Computed values

Task: estimate the the study of adsorption in HSE06+D4 (starting from r2SCAN's structures) result for the (110) surface of Mg2Zn (Ibam).
Answer: chlorine adsorption energy E_ads at the HSE06-D4 level -2.00 eV, OH adsorption energy (HSE06+D4) -1.59 eV and chlorine adsorption energy minus OH adsorption energy from HSE06 with the D4 dispersion correction -0.41 eV

Task: estimate the the study of adsorption in HSE06+D4 (starting from r2SCAN's structures) result for the (102) surface of ZnAl (P4/nmm).
Answer: chlorine adsorption energy E_ads at the HSE06-D4 level -1.28 eV